{"formula": "Ti2HfSiO8", "sg": "Cmm2", "xc": "MACE-MPA-0 (machine-learned potential)", "formation energy [eV per atom]": -3.14}
{"formula": "ordered ZnS0.75Te0.25", "sg": "R3m", "case": "(11-20) facet, film 5.9 angstroms in thickness", "xc": "r2SCAN", "ionization potential [eV]": 5.88}
{"formula": "Pt8Ge", "sg": "I4/mmm", "case": "(100) facet, film 16.5 angstroms in thickness", "xc": "r2SCAN+SOC", "remark": "doubtful: it includes the strain energy of another functional's geometry", "surface energy [J/m²]": 1.55}
{"formula": "In2Pt4LaCa", "sg": "P-6m2", "case": "(11-20) facet, film 4.6 angstroms in thickness", "xc": "HSE06", "calculated band gap [eV]": 0.00}
{"formula": "Y2AgCu4Ga3", "sg": "P-4m2", "case": "neutral Y vacancy, 30-atom cell, from the pure elements", "xc": "HSE06", "remark": "doubtful: it includes the strain energy of another functional's geometry", "formation energy [eV]": 4.00}
{"formula": "NbTi2Sb", "sg": "P4/mmm", "case": "(110) facet, film 9.7 angstroms in thickness", "xc": "PBEsol", "density of states within about 0.2 eV of the Fermi level [states/eV per atom]": 0.968}
{"formula": "SnIrU", "sg": "P-62m", "xc": "PBEsol", "volume [Å³ per atom]": 20.4}
{"formula": "Zn5HgS6", "sg": "P3m1", "case": "neutral Hg antisite on the Zn site (site 4 of 5), 48-atom supercell, elemental reference states", "xc": "N12", "remark": "doubtful: it includes the strain energy of another functional's geometry", "formation energy [eV]": 1.54}
{"formula": "Ca2MgV2O8", "sg": "R-3m", "xc": "SevenNet-l3i5 (machine-learned potential)", "highest zone-centre vibration of the computed cell [cm⁻¹]": 979.7}
{"formula": "SnTiSe4", "sg": "P-1", "xc": "optB88-vdW", "remark": "doubtful: the cell's symmetry or starting geometry may have kept it from a lower structure", "density of states within about 0.4 eV of the Fermi level [states/eV per atom]": 0.357}
{"formula": "SnHf2In4O12", "sg": "P1", "xc": "MVS", "median energy of the optical transitions [eV]": 9.604}
{"formula": "LiNaPo", "sg": "P4/nmm", "case": "substitutional P on the Po site, substituted fraction x = 1/8", "xc": "HSE06", "remark": "doubtful: it includes the strain energy of another functional's geometry", "substitution energy [eV]": 2.54}